compound & case & method & remark & electron work function (EWF) with adsorbate [eV] \\
\hline
clean (0001) surface of ruthenium & reacted SiH2(NEt2)2 (split into C8H20N2Si (on Ru) and 2 × H (on Ru)), adsorbate coverage of 0.63 per nm² & r2SCAN on r2SCAN+rVV10 geometries & other products may be lower & 3.88 \\